At the Boltzmann equation in r2SCAN level, Tl2PdSe2 (Pbam) (temperature: 300) (remark: without scattering by electrons) shows an isotropic average of the lattice thermal conductivity tensor at 300 K (Boltzmann transport, r2SCAN meta-GGA) of 0.55 W/(m K), a κ_lat along the lowest-conductivity axis (T = 300 K, BTE, r²SCAN) of 0.31 W/(m K) and a ratio of largest to smallest principal lattice thermal conductivity at 300 K from the phonon Boltzmann equation at the r²SCAN level of 3.21.